Calculated properties

According to r2SCAN meta-GGA, an O atom (bonded to 1 In, 1 Ga and 1 Zn; 3.98 Å from the defect) at an O vacancy holding one H (charge -1; as H on metal; the missing O was bonded to 2 In and 1 Zn; nearest metals In at 2.0 Å, In at 2.1 Å, Zn at 2.4 Å, Ga at 2.8 Å and Ga at 2.9 Å) in InGaZnO₄ in the amorphous state (remark: not checked against measurements; a learned potential made the glass; metals trap two of the electrons, and in HSE06 such forms are almost never as stable as charge +1; without the cell's charged background, about 0.2 eV higher per unit of positive charge; with the core hole its sign may differ) has an initial-state O 1s core-level binding energy shift relative to the O average in the defect-free film of -0.86 eV and a defect-induced initial-state shift in the O 1s binding energy of the same atom of 0.03 eV.